Simulation summary

| compound | symmetry | case | theory | result |
|---|---|---|---|---|
| Rh/Ir(111) at 50 °C with an interlayer of Ru and −0.2% strain on the slab | - | - | VASP (RPBE) | d-band centre -1.88 eV; lowest exchange energy with the second layer 0.41 eV; CO adsorption energy -1.40 eV; M-CO stretch of atop CO 463 cm⁻¹ |
| HfSnO3 | R-3, No. 148 | - | vdW-DF-cx | magnetic moment 0.00 μB per atom |
| BaAuBi | P-6m2, No. 187 | (10-12)-oriented surface | r²SCAN+rVV10 | surface energy 0.74 J/m² |
| Fe3Pd2CuSb3 | Pm, No. 6 | - | DFT-r2SCAN | largest atomic moment 3.06 μB; magnetisation 0.25 T; size of the spin polarisation at Fermi level 5 %; lead of parallel spins over the best other order -46 meV per magnetic atom |